Calculated properties

At the LDA level, Al<sub>3</sub>GaAs<sub>2</sub>Sb<sub>2</sub> [#115] (remark: doubtful: it includes the strain energy of another functional's geometry) shows a heat of formation of -0.27 eV atom⁻¹. According to HSE03+SOC, TiW3 [P2/m] has a mean density of states in a window of roughly ±0.2 eV centred on E<sub>F</sub> of 0.695 states/eV per atom and a mean Fermi velocity ⟨v<sub>F</sub>⟩ of 4.102 10⁵ m/s. At the r2SCAN+D3(BJ) level, Sn2ZrS3Se3 [P3m1] (at 2 GPa) (remark: without LO-TO splitting) shows a top zone-centre optical mode of 348 1/cm. According to PET-OMat-S (machine-learned potential), cristobalite-type PNO [#24] (-0.8% uniaxial strain parallel to [100]) has a strain energy of 0.241 meV per atom and a uniaxial tensile stress (negative in compression) of -0.747 GPa.